At the PET-MAD-S 1.6 (machine-learned potential) level, Na2PbGeTeSe3 in Cm shows a highest zone-center phonon frequency of the computed cell of 266.1 cm⁻¹ and a Na2PbGeSe4–Na2PbGeTe4 mixing energy (Cm endmembers as reference) of 0.431 meV atom⁻¹.
According to PET-MAD-S 1.6+D3(BJ) (machine-learned potential), RaAl2Br6 in R3 has a highest zone-center phonon frequency of the computed cell of 443.8 cm⁻¹.
According to MACE-MPA-0+D3(BJ) (machine-learned potential), Al4CS2O2 in Cmc21 has a highest zone-center phonon frequency of the computed cell of 812.1 cm⁻¹.
At the r2SCAN level, CaMg7Se8 in F-43m shows a highest zone-center phonon frequency of the computed cell of 312.2 cm⁻¹ and a MgSe–CaSe mixing energy (F-43m endmembers as reference) of 22.18 meV atom⁻¹.
According to r2SCAN, RbBr2 in C2/m has a highest zone-center phonon frequency of the computed cell of 209.6 cm⁻¹.
At the HSE06 level, Li5AgSb2O8 in P-4 shows a highest zone-center phonon frequency of the computed cell of 754.7 cm⁻¹.
At the PBEsol level, AgGeNS in C2/c shows a highest zone-center phonon frequency of the computed cell of 882.7 cm⁻¹.
At the PBEsol level, NaLiBeS2 in Ima2 shows a highest zone-center phonon frequency of the computed cell of 605.4 cm⁻¹.
According to HSE06, Ag2ZnSiS2TeSe in P1 has a highest zone-center phonon frequency of the computed cell of 497.9 cm⁻¹ and an Ag2ZnSiS2Te2–Ag2ZnSiS2Se2 mixing energy (C2 endmembers as reference) of 4.741 meV atom⁻¹.
At the r2SCAN level, MgCdZnSe3 in Cm shows a highest zone-center phonon frequency of the computed cell of 308.9 cm⁻¹.
According to optB88-vdW, ordered Sr0.5Ca0.5As in P-6m2 has a highest zone-center phonon frequency of the computed cell of 217.3 cm⁻¹.
At the rigid-ion Morse (force field) level, Ba3MgO4 in P63/mmc shows a highest zone-center phonon frequency of the computed cell of 518.6 cm⁻¹.
At the rVV10 level, BaTlSCl in R3m shows a highest zone-center phonon frequency of the computed cell of 205.1 cm⁻¹.
According to PBEsol, Cu2CoCrO4 in C2/m (+2.4% biaxial strain in the (001) plane, other dimensions held) has a highest zone-center phonon frequency of the computed cell of 683.2 cm⁻¹, a largest on-site spin moment of 2.425 μB and an average in-plane normal stress (+ tensile, − compressive) of 7.331 GPa.
At the PBEsol level, ZrTiPd2Si2 in P-4m2 shows a highest zone-center phonon frequency of the computed cell of 334.7 cm⁻¹.
At the PET-OMat-S (machine-learned potential) level, FeC2 in Immm shows a highest zone-center phonon frequency of the computed cell of 1372 cm⁻¹.